a search for hops corrected in HSE06 (with a learned potential, which alone relaxed some or all structures) predicts that LiCuIn2Te4 (No. 82) (ion: Li, by: interstitial, directions: 1) has a HSE06 diffusion barrier for interstitial lithium along the most favourable path of 0.34 eV.